Relaxed structures from a DFT study of these cases:
- W on Ga's site with added H near the interface of amorphous Al2O3 on β-Ga2O3(-201)
- W on Ga's site near the interface of amorphous Al2O3 on β-Ga2O3(-201)

They can include metastable forms and reference structures, such as a clean host or a free molecule. Learned potentials proposed many of the starting structures, and made any amorphous part.

A periodic cell (Al48Ga59HO162W, charge -3, net moment 1 μB), relaxed in r2SCAN:
271
Lattice="10.5862 0 0 0.3246 10.5813 0 0 0 25.3893" pbc="T T T"
Al 0.491 9.952 0.02
Ga 5.985 8.696 0.102
Ga 3.7 6.669 0.202
Ga 9.899 2.271 0.331
Ga 7.843 0.151 0.396
Ga 1.717 4.242 0.442
O 3.402 4.865 0.837
O 5.47 6.946 0.784
O 7.621 9.086 1.035
O 1.004 2.682 1.095
O 6.237 4.023 1.149
O 0.419 5.52 1.076
O 4.79 9.955 1.103
O 9.617 0.473 1.174
O 3.905 1.916 1.23
O 8.412 6.137 1.161
O 6.668 1.431 1.269
O 2.635 7.692 1.293
O 10.512 8.492 1.316
O 1.874 10.43 1.315
O 8.851 3.389 1.428
Ga 6.479 5.886 2.013
Ga 4.365 3.759 2.085
Ga 2.099 1.601 2.224
Ga 8.711 8.028 2.175
Ga 3.243 9.277 2.163
Ga 1.063 7.188 2.252
Ga 5.098 0.788 2.405
Ga 7.296 2.893 2.469
Ga 9.407 4.947 2.483
Ga 10.861 10.11 2.623
O 4.967 5.308 3.127
O 7.145 7.359 3.149
O 2.788 3.207 3.162
O 3.339 0.383 3.291
O 5.524 2.528 3.325
O 9.916 6.714 3.265
O 7.688 4.637 3.359
O 2.101 6.023 3.422
O 4.318 8.181 3.409
O 1.507 8.832 3.412
O 0.649 1.073 3.48
O 9.279 9.442 3.451
O 6.48 10.248 3.502
O 8.351 1.753 3.585
O 10.55 3.924 3.57
Ga 3.811 6.492 3.96
Ga 6.014 8.529 4.021
Ga 10.03 2.259 4.148
Ga 1.687 4.352 4.076
Ga 7.816 0.095 4.161
Ga 9.768 6.884 5.144
Ga 3.209 0.517 5.156
Ga 5.391 2.647 5.191
Ga 7.579 4.759 5.216
Ga 1.397 8.952 5.259
O 4.918 0.949 5.688
O 7.099 3.062 5.721
O 9.291 5.198 5.716
O 0.876 7.266 5.727
O 3.095 9.416 5.728
O 2.067 1.717 5.934
O 4.232 3.85 5.909
O 1.509 4.491 5.93
O 6.436 5.964 5.943
O 3.692 6.604 5.857
O 5.889 8.703 5.891
O 7.705 0.246 5.992
O 9.88 2.375 5.986
O 8.622 8.055 5.952
O 10.8 10.157 5.98
Ga 4.121 8.344 6.945
Ga 0.512 1.129 6.996
Ga 8.12 2.012 7.017
Ga 2.694 3.245 6.969
Ga 10.3 4.143 6.997
Ga 4.876 5.379 6.951
Ga 1.912 6.229 6.966
Ga 7.079 7.481 6.994
Ga 9.252 9.576 7.027
Ga 6.274 10.473 6.966
O 9.322 0.758 8.008
O 6.553 1.435 7.981
O 0.924 2.893 7.958
O 8.732 3.568 7.978
O 3.128 5.016 7.963
O 0.375 5.655 8.021
O 5.302 7.129 7.97
O 2.544 7.769 7.951
O 7.47 9.222 7.991
O 4.732 9.89 7.95
O 3.756 2.167 8.15
O 5.935 4.282 8.148
O 1.586 0.036 8.161
O 8.137 6.403 8.221
O 10.309 8.48 8.216
Ga 3.264 0.498 8.771
Ga 5.42 2.633 8.797
Ga 7.592 4.748 8.823
Ga 1.411 8.96 8.796
Ga 9.813 6.826 8.888
Ga 0.754 3.031 9.834
Ga 3.036 5.12 9.848
Ga 9.195 0.879 9.905
Ga 5.164 7.283 9.87
Ga 7.331 9.365 9.876
O 0.335 1.322 10.296
O 2.473 3.43 10.3
O 4.751 5.561 10.3
O 6.889 7.665 10.385
O 9.048 9.749 10.361
O 10.09 4.188 10.511
O 3.139 0.638 10.599
O 7.999 2.075 10.611
O 5.275 2.761 10.629
O 3.998 8.481 10.585
O 1.283 9.083 10.627
O 6.168 10.574 10.604
O 7.452 4.869 10.663
O 9.753 6.931 10.749
O 1.993 6.221 10.88
Ga 1.325 0.283 11.631
Ga 6.434 1.528 11.67
Ga 3.462 2.392 11.665
Ga 8.585 3.609 11.678
Ga 5.653 4.561 11.704
Ga 7.878 6.637 11.738
Ga 10.064 8.778 11.731
Ga 4.626 9.986 11.662
Ga 10.749 5.471 11.793
Ga 2.453 7.935 11.784
O 3.949 4.093 12.439
O 10.588 10.465 12.475
O 1.951 1.738 12.609
O 6.297 6.088 12.65
O 4.714 1.223 12.722
O 6.851 3.279 12.719
O 8.486 8.196 12.666
O 2.908 9.67 12.692
O 7.502 0.467 12.844
O 9.715 2.638 12.819
O 8.992 5.394 12.798
O 5.69 8.925 12.835
O 3.529 6.897 12.928
O 0.719 8.066 12.942
H 1.212 6.365 13.008
W 2.317 5.134 13.064
Ga 9.19 1.001 13.393
Ga 0.902 3.139 13.39
Ga 5.173 7.265 13.521
Ga 7.348 9.383 13.461
Al 4.619 1.27 14.545
Al 6.819 3.374 14.543
Al 2.748 9.771 14.485
Al 8.957 5.516 14.653
Al 0.528 7.706 14.673
O 6.272 1.742 15.014
O 5.547 4.49 15.042
O 2.48 5.114 14.984
O 4.412 10.211 14.973
O 8.468 3.843 15.058
O 10.604 6.028 15.113
O 1.265 0.296 15.197
O 9.037 0.974 15.219
O 2.154 8.262 15.231
O 3.486 2.429 15.29
O 0.605 2.9 15.264
O 5.28 7.432 15.33
O 7.237 9.487 15.296
O 7.833 6.653 15.396
O 9.914 8.76 15.468
Al 3.827 4.217 15.833
Al 1.844 1.838 16.05
Al 7.263 0.679 16.18
Al 9.571 2.712 16.215
Al 6 5.94 16.196
Al 5.522 9.054 16.188
Al 10.435 10.356 16.242
Al 1.18 5.1 16.404
Al 8.358 8.18 16.392
O 4.439 5.447 17.03
Al 2.353 8.261 17.02
O 5.631 0.134 17.081
O 7.96 2.243 17.096
O 0.042 1.356 17.203
O 2.493 3.969 17.235
O 10.33 4.205 17.21
O 1.438 6.736 17.333
O 3.935 9.067 17.302
O 8.698 10.212 17.288
O 7.02 5.043 17.372
O 6.687 8.059 17.383
O 2.584 1.039 17.527
O 1.018 9.412 17.497
O 9.26 7.158 17.728
Al 4.075 0.182 17.906
Al 1.085 0.406 18.275
O 5.257 3.202 18.321
Al 7.067 3.308 18.261
Al 8.183 5.866 18.348
Al 3.903 4.351 18.454
Al 0.284 7.404 18.651
Al 7.876 0.462 18.881
Al 10.21 4.095 18.952
O 8.481 4.245 19.142
Al 6.634 8.255 19.136
O 6.877 1.81 19.389
O 4.357 0.533 19.63
O 10.731 5.738 19.569
O 2.149 7.926 19.607
O 4.176 5.628 19.718
O 7.455 6.756 19.714
O 4.955 8.412 19.767
O 7.606 9.558 19.761
O 9.245 0.58 19.93
O 0.443 2.863 19.888
O 3.429 3.149 19.944
O 1.223 0.16 19.955
Al 5.207 2.282 20.008
O 10.337 8.533 19.951
Al 3.652 7.235 20.138
Al 1.951 3.128 20.783
Al 1.284 9.098 20.819
Al 4.451 9.831 20.792
Al 10.594 1.261 20.899
Al 9.109 9.557 20.881
O 5.868 3.784 20.996
Al 5.015 5.317 21.325
Al 0.332 5.849 21.307
Al 7.978 6.466 21.378
O 1.621 4.673 21.724
O 4.088 6.909 21.849
O 2.948 9.462 21.767
O 5.384 1.511 21.914
O 1.606 1.857 21.94
O 9.254 5.247 21.867
O 8.672 7.993 21.928
O 0.943 7.335 22.017
O 10.661 10.217 21.96
O 6.406 6.268 22.089
O 5.543 9.368 22.116
O 9.524 2.197 22.253
O 8.176 10.512 22.355
Al 6.175 0.144 22.7
Al 5.616 3.134 22.692
O 4.299 4.429 22.78
Al 5.496 7.675 22.809
Al 8.912 3.732 22.882
Al 9.303 0.631 23.197
Al 2.659 4.769 23.164
O 7.216 3.703 23.481
Al 3.136 9.425 23.542
Al 1.765 1.734 23.653
Al 1.006 7.382 23.74
Al 8.64 8.306 23.657
O 6.938 7.974 23.998
O 3.073 0.544 24.108
O 2.084 3.413 24.165
O 2.215 6.136 24.242
O 4.296 8.184 24.217
O 9.893 7.053 24.254
O 1.565 8.957 24.278
O 0.271 1.037 24.364
O 5.284 2.439 24.39
O 9.767 4.138 24.42
O 9.446 9.727 24.417
O 6.236 10.529 24.492
O 8.28 1.685 24.691
Al 4.518 0.994 25.121
Al 6.832 2.899 25.107
Al 9.607 5.661 25.292

A periodic cell (Al48Ga59HO162W, charge -1, net moment 1 μB), relaxed in r2SCAN:
271
Lattice="10.5862 0 0 0.3246 10.5813 0 0 0 25.3893" pbc="T T T"
Al 0.484 9.952 0.014
Ga 5.981 8.695 0.094
Ga 3.693 6.67 0.194
Ga 9.893 2.272 0.327
Ga 7.835 0.151 0.392
Ga 1.708 4.242 0.435
O 3.39 4.868 0.839
O 5.46 6.951 0.787
O 7.61 9.09 1.04
O 0.995 2.688 1.102
O 6.231 4.023 1.144
O 0.409 5.521 1.078
O 4.783 9.954 1.101
O 9.608 0.475 1.174
O 3.898 1.917 1.228
O 8.405 6.141 1.159
O 6.661 1.428 1.272
O 2.632 7.689 1.296
O 10.502 8.495 1.316
O 1.867 10.433 1.316
O 8.852 3.386 1.437
Ga 6.473 5.889 2.004
Ga 4.358 3.761 2.077
Ga 3.238 9.279 2.15
Ga 2.093 1.603 2.22
Ga 1.054 7.187 2.239
Ga 8.703 8.031 2.169
Ga 5.094 0.788 2.393
Ga 7.29 2.895 2.456
Ga 9.404 4.947 2.471
Ga 10.853 10.114 2.617
O 4.962 5.309 3.13
O 2.786 3.204 3.174
O 7.14 7.361 3.157
O 3.335 0.386 3.292
O 5.52 2.53 3.325
O 9.908 6.716 3.264
O 7.684 4.639 3.356
O 2.084 6.034 3.441
O 4.3 8.194 3.428
O 1.498 8.834 3.41
O 0.644 1.074 3.492
O 9.274 9.445 3.462
O 6.463 10.26 3.521
O 8.332 1.768 3.605
O 10.535 3.938 3.592
Ga 3.801 6.496 3.944
Ga 6.006 8.534 4.01
Ga 10.02 2.264 4.138
Ga 1.679 4.354 4.068
Ga 7.807 0.102 4.152
Ga 3.207 0.518 5.144
Ga 9.762 6.891 5.127
Ga 5.39 2.65 5.177
Ga 7.576 4.769 5.199
Ga 1.387 8.96 5.242
O 4.903 0.965 5.719
O 9.276 5.219 5.744
O 7.082 3.086 5.754
O 0.855 7.286 5.755
O 3.071 9.435 5.762
O 4.234 3.844 5.93
O 1.506 4.49 5.94
O 6.431 5.965 5.948
O 3.68 6.608 5.865
O 5.878 8.71 5.899
O 7.695 0.261 5.999
O 2.073 1.71 5.962
O 9.875 2.387 5.992
O 8.62 8.059 5.961
O 10.801 10.163 5.997
Ga 4.876 5.38 6.932
Ga 1.914 6.233 6.947
Ga 4.115 8.347 6.936
Ga 0.508 1.137 6.984
Ga 8.114 2.029 7.012
Ga 2.695 3.242 6.963
Ga 10.301 4.144 6.982
Ga 7.067 7.492 6.97
Ga 9.237 9.593 7
Ga 6.266 10.485 6.968
O 9.316 0.776 8.015
O 6.557 1.444 8.016
O 0.914 2.893 7.978
O 8.746 3.571 8.016
O 3.124 5.02 7.97
O 0.383 5.653 8.038
O 5.294 7.129 7.973
O 2.542 7.763 7.983
O 7.466 9.237 8.001
O 4.729 9.888 7.973
O 1.555 0.066 8.219
O 3.743 2.185 8.196
O 5.913 4.309 8.192
O 8.105 6.422 8.23
O 10.279 8.517 8.232
Ga 3.258 0.501 8.761
Ga 5.417 2.646 8.801
Ga 7.589 4.756 8.814
Ga 9.795 6.841 8.812
Ga 1.391 8.967 8.763
Ga 0.736 3.033 9.832
Ga 3.04 5.101 9.822
Ga 5.182 7.282 9.843
Ga 9.174 0.904 9.878
Ga 7.345 9.391 9.869
O 2.456 3.431 10.32
O 0.295 1.337 10.397
O 4.726 5.582 10.36
O 6.883 7.697 10.407
O 9.05 9.789 10.417
O 5.86 0.027 10.614
O 3.126 0.635 10.614
O 8.01 2.111 10.638
O 10.163 4.218 10.625
O 4.038 8.501 10.592
O 1.266 9.053 10.636
O 5.25 2.815 10.668
O 7.465 4.891 10.671
O 9.742 6.974 10.692
O 2.051 6.217 10.947
Ga 1.335 0.271 11.636
Ga 3.477 2.379 11.617
Ga 6.465 1.544 11.692
Ga 8.626 3.63 11.696
Ga 5.664 4.556 11.699
Ga 7.843 6.639 11.722
Ga 2.529 7.999 11.695
Ga 10.091 8.714 11.687
Ga 4.667 10.014 11.674
Ga 10.707 5.683 11.794
H 1.398 4.022 12.408
O 3.794 4.141 12.483
O 1.987 1.738 12.634
O 10.699 10.261 12.636
O 4.723 1.24 12.713
O 6.85 3.296 12.727
O 6.273 6.085 12.656
O 8.538 8.161 12.676
O 2.889 9.665 12.698
O 7.538 0.438 12.833
O 9.745 2.561 12.832
O 9.004 5.396 12.79
O 5.718 8.919 12.834
O 0.805 7.535 12.884
W 2.365 5.346 12.991
O 3.52 6.955 12.955
Ga 9.227 0.894 13.396
Ga 0.87 2.925 13.482
Ga 7.386 9.356 13.471
Ga 5.205 7.282 13.551
Al 4.632 1.279 14.545
Al 2.745 9.85 14.511
Al 6.827 3.384 14.561
Al 8.944 5.533 14.654
Al 0.528 7.683 14.699
O 2.498 5.154 14.891
O 4.431 10.222 14.948
O 6.286 1.745 14.994
O 8.484 3.856 15.036
O 5.551 4.515 15.022
O 10.618 5.995 15.074
O 1.313 0.447 15.179
O 9.075 1.001 15.214
O 3.503 2.469 15.236
O 2.122 8.33 15.211
O 0.655 3.055 15.274
O 5.256 7.435 15.347
O 7.245 9.49 15.295
O 7.834 6.684 15.367
O 9.924 8.779 15.43
Al 3.835 4.229 15.784
Al 7.254 0.696 16.193
Al 1.897 1.976 16.153
Al 9.55 2.741 16.236
Al 5.97 5.949 16.22
Al 5.519 9.069 16.198
Al 10.436 10.389 16.256
Al 1.141 5.08 16.371
Al 8.356 8.189 16.394
O 4.392 5.425 17.013
Al 2.333 8.293 17.035
O 5.629 0.146 17.067
O 7.941 2.272 17.059
O 2.457 3.893 17.12
O 0.07 1.435 17.187
O 10.305 4.218 17.216
O 1.415 6.744 17.275
O 3.926 9.091 17.279
O 8.711 10.236 17.278
O 7.005 5.056 17.361
O 6.681 8.064 17.378
O 1.022 9.486 17.454
O 2.608 1.072 17.555
O 9.258 7.152 17.707
Al 4.084 0.19 17.922
Al 1.088 0.455 18.283
O 5.25 3.184 18.294
Al 7.055 3.304 18.263
Al 8.174 5.867 18.347
Al 3.897 4.32 18.451
Al 0.28 7.369 18.663
Al 7.876 0.444 18.902
Al 10.19 4.085 18.965
O 8.462 4.241 19.13
Al 6.625 8.248 19.142
O 6.88 1.803 19.367
O 2.138 7.92 19.538
O 4.367 0.531 19.637
O 10.729 5.724 19.563
O 4.165 5.622 19.687
O 7.453 6.753 19.709
O 4.939 8.415 19.742
O 7.607 9.546 19.754
O 1.226 0.154 19.95
O 9.256 0.572 19.92
O 0.439 2.85 19.873
O 3.397 3.147 19.892
O 10.334 8.525 19.931
Al 5.21 2.266 20.012
Al 3.638 7.23 20.114
Al 1.943 3.126 20.779
Al 1.278 9.091 20.808
Al 4.446 9.823 20.793
Al 10.595 1.251 20.909
Al 9.111 9.544 20.888
O 5.848 3.777 20.969
Al 5.001 5.316 21.308
Al 0.324 5.841 21.311
Al 7.97 6.459 21.381
O 1.614 4.667 21.716
O 4.08 6.906 21.82
O 2.939 9.443 21.75
O 5.386 1.508 21.898
O 1.606 1.851 21.931
O 9.249 5.238 21.854
O 8.672 7.985 21.922
O 0.948 7.335 21.994
O 10.658 10.205 21.952
O 6.394 6.26 22.077
O 5.542 9.36 22.105
O 9.523 2.19 22.246
O 8.173 10.507 22.343
Al 6.171 0.138 22.695
Al 5.608 3.133 22.681
O 4.286 4.42 22.756
Al 5.487 7.667 22.802
Al 8.907 3.724 22.88
Al 9.295 0.627 23.197
Al 2.651 4.762 23.161
O 7.207 3.7 23.464
Al 3.127 9.418 23.533
Al 1.759 1.729 23.649
Al 1.003 7.382 23.725
Al 8.634 8.302 23.655
O 6.932 7.969 23.991
O 3.066 0.537 24.096
O 2.076 3.408 24.162
O 2.207 6.133 24.233
O 9.89 7.051 24.241
O 4.286 8.174 24.205
O 1.557 8.955 24.271
O 0.263 1.035 24.361
O 5.273 2.438 24.378
O 9.756 4.135 24.42
O 9.435 9.726 24.415
O 6.227 10.527 24.486
O 8.27 1.688 24.688
Al 4.508 0.994 25.111
Al 6.822 2.902 25.092
Al 9.6 5.663 25.286

A periodic cell (Al48Ga59HO162W, charge -3, net moment 1 μB), relaxed in r2SCAN:
271
Lattice="10.5862 0 0 0.3246 10.5813 0 0 0 25.3893" pbc="T T T"
Al 0.489 9.95 0.021
Ga 5.982 8.694 0.097
Ga 3.696 6.669 0.202
Ga 9.895 2.27 0.331
Ga 7.84 0.15 0.397
Ga 1.712 4.242 0.441
O 3.396 4.864 0.839
O 5.465 6.946 0.784
O 7.617 9.085 1.034
O 0.998 2.682 1.096
O 6.231 4.022 1.149
O 0.414 5.52 1.077
O 4.785 9.953 1.102
O 9.612 0.472 1.175
O 3.899 1.914 1.23
O 8.407 6.137 1.161
O 6.663 1.429 1.269
O 2.632 7.69 1.296
O 10.507 8.492 1.319
O 1.869 10.429 1.317
O 8.845 3.387 1.43
Ga 6.473 5.886 2.014
Ga 4.359 3.758 2.085
Ga 2.094 1.6 2.225
Ga 8.704 8.028 2.176
Ga 3.239 9.277 2.163
Ga 1.057 7.187 2.253
Ga 5.092 0.786 2.404
Ga 7.289 2.893 2.469
Ga 9.4 4.946 2.483
Ga 10.854 10.109 2.625
O 4.96 5.309 3.127
O 2.78 3.206 3.163
O 7.139 7.36 3.152
O 3.333 0.383 3.293
O 5.517 2.527 3.324
O 9.908 6.714 3.266
O 7.68 4.637 3.36
O 2.092 6.023 3.427
O 4.311 8.183 3.414
O 1.5 8.831 3.415
O 0.642 1.073 3.483
O 9.272 9.443 3.456
O 6.474 10.247 3.503
O 8.342 1.753 3.587
O 10.542 3.924 3.573
Ga 3.803 6.493 3.961
Ga 6.007 8.53 4.026
Ga 10.022 2.259 4.149
Ga 1.68 4.35 4.079
Ga 7.808 0.096 4.164
Ga 9.758 6.885 5.144
Ga 3.202 0.521 5.158
Ga 5.381 2.646 5.19
Ga 7.567 4.762 5.216
Ga 1.388 8.954 5.261
O 4.915 0.945 5.686
O 7.086 3.065 5.723
O 9.278 5.201 5.718
O 0.863 7.269 5.733
O 3.083 9.423 5.737
O 2.057 1.716 5.941
O 4.219 3.85 5.9
O 1.496 4.487 5.933
O 6.421 5.968 5.94
O 3.68 6.611 5.858
O 5.88 8.708 5.899
O 7.695 0.249 5.998
O 9.866 2.374 5.988
O 8.613 8.056 5.958
O 10.793 10.159 5.989
Ga 4.864 5.376 6.945
Ga 0.505 1.132 7.001
Ga 8.107 2.019 7.019
Ga 2.687 3.243 6.976
Ga 10.288 4.139 6.996
Ga 1.905 6.23 6.966
Ga 7.062 7.485 6.993
Ga 4.108 8.35 6.951
Ga 9.238 9.583 7.024
Ga 6.26 10.481 6.982
O 3.124 5.017 7.95
O 9.313 0.764 8.016
O 6.549 1.439 7.995
O 0.901 2.886 7.965
O 8.717 3.575 7.98
O 0.364 5.656 8.016
O 5.288 7.132 7.973
O 2.527 7.78 7.955
O 7.465 9.23 8.006
O 4.718 9.892 7.965
O 3.773 2.141 8.115
O 1.565 0.046 8.195
O 5.92 4.282 8.151
O 8.111 6.402 8.217
O 10.29 8.494 8.223
Ga 3.252 0.504 8.79
Ga 5.408 2.637 8.81
Ga 7.575 4.747 8.837
Ga 1.391 8.962 8.805
Ga 9.791 6.829 8.851
Ga 0.748 3.036 9.848
Ga 3.039 5.104 9.841
Ga 9.178 0.887 9.9
Ga 5.159 7.281 9.867
Ga 7.348 9.377 9.892
O 2.527 3.363 10.164
O 4.753 5.559 10.311
O 0.305 1.329 10.362
O 6.876 7.681 10.392
O 9.06 9.764 10.412
O 10.077 4.194 10.519
O 5.855 0.009 10.615
O 3.121 0.646 10.625
O 7.988 2.088 10.612
O 5.259 2.774 10.648
O 4.03 8.517 10.595
O 7.436 4.879 10.673
O 9.713 6.956 10.71
O 1.259 9.079 10.652
O 2.072 6.311 10.809
Ga 1.321 0.326 11.687
Ga 6.441 1.54 11.685
Ga 3.445 2.43 11.669
Ga 8.579 3.611 11.685
Ga 5.593 4.555 11.741
Ga 7.81 6.638 11.741
Ga 2.504 7.98 11.711
Ga 10.105 8.704 11.74
Ga 4.643 10.026 11.684
H 1.669 4.204 11.849
Ga 10.64 5.577 11.781
O 3.869 4.108 12.484
O 1.921 1.829 12.625
O 6.226 6.107 12.648
O 10.668 10.315 12.625
O 4.711 1.224 12.725
O 6.832 3.285 12.724
O 8.504 8.176 12.674
O 2.88 9.691 12.708
O 7.537 0.463 12.838
O 9.735 2.622 12.813
O 8.916 5.399 12.797
O 5.694 8.93 12.846
W 2.217 5.33 12.922
O 0.768 7.657 12.904
O 3.461 6.961 12.99
Ga 9.236 0.971 13.393
Ga 0.886 3.255 13.45
Ga 7.367 9.381 13.46
Ga 5.14 7.285 13.551
Al 4.629 1.285 14.549
Al 2.748 9.822 14.509
Al 6.827 3.382 14.55
Al 8.942 5.528 14.655
Al 0.53 7.686 14.694
O 6.285 1.747 15.009
O 5.567 4.517 15.025
O 2.493 5.175 14.963
O 4.423 10.227 14.973
O 8.477 3.851 15.055
O 10.594 6.024 15.103
O 1.291 0.366 15.223
O 9.061 0.991 15.219
O 2.134 8.31 15.221
O 3.503 2.456 15.267
O 0.627 2.964 15.294
O 7.246 9.496 15.293
O 7.83 6.673 15.398
O 5.271 7.444 15.35
O 9.93 8.779 15.445
Al 3.811 4.266 15.756
Al 1.888 1.926 16.096
Al 7.276 0.69 16.179
Al 9.579 2.733 16.23
Al 5.998 5.942 16.201
Al 5.53 9.068 16.196
Al 10.464 10.384 16.236
Al 1.198 5.092 16.346
Al 8.366 8.202 16.395
O 4.433 5.431 17.018
Al 2.351 8.279 17.018
O 5.64 0.145 17.08
O 7.963 2.253 17.091
O 0.044 1.39 17.22
O 2.486 3.925 17.195
O 10.326 4.232 17.211
O 1.437 6.751 17.312
O 3.936 9.083 17.298
O 8.708 10.216 17.282
O 7.023 5.048 17.372
O 6.693 8.075 17.384
O 2.603 1.064 17.547
O 1.028 9.444 17.487
O 9.265 7.168 17.722
Al 4.086 0.193 17.911
Al 1.095 0.431 18.276
O 5.268 3.193 18.324
Al 7.073 3.308 18.266
Al 8.196 5.866 18.341
Al 3.903 4.329 18.424
Al 0.291 7.394 18.649
Al 7.883 0.457 18.883
Al 10.217 4.098 18.948
O 8.486 4.246 19.141
Al 6.64 8.253 19.137
O 6.888 1.807 19.391
O 4.37 0.527 19.636
O 10.736 5.739 19.57
O 2.154 7.927 19.595
O 4.171 5.613 19.701
O 7.464 6.753 19.708
O 4.958 8.403 19.761
O 7.613 9.555 19.761
O 9.25 0.575 19.933
O 0.445 2.864 19.887
O 3.428 3.138 19.932
O 10.344 8.531 19.945
O 1.228 0.163 19.955
Al 5.214 2.279 20.008
Al 3.654 7.223 20.121
Al 1.956 3.126 20.78
Al 1.289 9.098 20.811
Al 4.452 9.819 20.788
Al 10.596 1.26 20.901
Al 9.116 9.551 20.88
O 5.87 3.779 20.994
Al 5.011 5.31 21.313
Al 0.333 5.846 21.308
Al 7.98 6.46 21.373
O 1.623 4.67 21.722
O 4.087 6.903 21.834
O 2.948 9.458 21.764
O 5.39 1.509 21.916
O 1.606 1.857 21.94
O 9.256 5.243 21.866
O 8.676 7.987 21.924
O 0.946 7.332 22.015
O 10.665 10.213 21.96
O 6.405 6.263 22.08
O 5.545 9.362 22.111
O 9.523 2.193 22.254
O 8.178 10.502 22.357
Al 6.175 0.138 22.698
Al 5.616 3.133 22.692
O 4.298 4.425 22.774
Al 5.494 7.668 22.802
Al 8.911 3.729 22.882
Al 9.304 0.626 23.196
Al 2.659 4.766 23.163
O 7.215 3.703 23.483
Al 3.133 9.423 23.539
Al 1.763 1.732 23.654
Al 1.005 7.381 23.737
Al 8.638 8.306 23.652
O 6.936 7.97 23.994
O 3.07 0.541 24.106
O 2.082 3.411 24.166
O 2.213 6.135 24.241
O 4.293 8.179 24.211
O 9.891 7.052 24.252
O 1.564 8.955 24.279
O 0.269 1.035 24.365
O 5.281 2.438 24.39
O 9.764 4.136 24.422
O 9.445 9.724 24.418
O 6.231 10.526 24.49
O 8.276 1.683 24.692
Al 4.515 0.993 25.119
Al 6.829 2.899 25.108
Al 9.603 5.661 25.292
